DFT results

Calculations on Cs2KRbTe4Se2 (Cm) with optPBE-vdW yield a mixing energy relative to Cs2KRbTe6 and Cs2KRbSe6 in the Cm structure of 44.80 meV per atom.